Calculated properties

| formula | symmetry | theory | magnetization M [Bohr magnetons per atom] |
|---|---|---|---|
| vanadium(III) oxychloride (VOCl) | #59 | r2SCAN+U+rVV10 | 0.00 |